Calculated properties

According to r²SCAN, AlHoTi<sub>2</sub> in P-1, no. 2 (remark: 4f moments left out) has a magnetic moment of 0.01 μB/atom.
According to r²SCAN, F<sub>2</sub>Pd<sub>5</sub>Si<sub>2</sub> in P2<sub>1</sub>, no. 4 has a formation energy of -1.21 eV/atom.
At the r²SCAN level, GeMn<sub>3</sub>Ta<sub>2</sub> in P6<sub>3</sub>/mmc, no. 194 shows a density of 11.90 g/cm³, a cohesive energy of 5.14 eV/atom and a states at Fermi level of 0.753 per eV per atom.
According to r2SCAN+rVV10, GaTiSbO6 in Pbcn has a volume of 10.4 Å³/atom.
According to r²SCAN, CuF<sub>2</sub>MgO in P1, no. 1 has a density of 4.20 g/cm³, an energy above competing phases of 163 meV/atom and a cohesive energy of 4.49 eV/atom.
At the PBEsol+DMFT at 600 K with no U on the anions, paramagnetic level, O<sub>6</sub>Os<sub>2</sub>Ru in P4<sub>2</sub>/mnm, no. 136 (double counting: following, bands: pbesol, kelvin: 600) shows a paramagnet's gap by DMFT of 0.0 eV, a mass enhancement by DMFT of 1.00, an electronic heat capacity coefficient γ by DMFT, per formula unit of 9.9 mJ/(mol K²), a paramagnet's largest lasting local moment along one axis by DMFT of 0.10 μB and a largest instantaneous local moment along one axis by DMFT of 1.34 μB.
At the r²SCAN level, a (100)-oriented surface of AuScSi in F-43m, no. 216 shows a surface energy of 1.37 J/m2.
According to r2SCAN+rVV10, AlBiV<sub>3</sub> in R3m, no. 160 (remark: the magnetic order is undecided) has a magnetic moment of 0.13 μB/atom.